Computed values

According to r2SCAN+rVV10, FeIn3Al8Sb12 [P1] has a ΔHf of -0.2 eV/atom.
At the DFT-HSE06 level, La2Mn6Rh7RuO24 [R-3] shows a ΔHf of -1.7 eV/atom.
At the DFT-r2SCAN level, ZrSbSe [Immm, orthorhombic] shows a ΔHf of -1.1 eV/atom.
At the DFT-r2SCAN level, YZn3P3 [Cmcm, orthorhombic] shows a ΔHf of -0.8 eV/atom.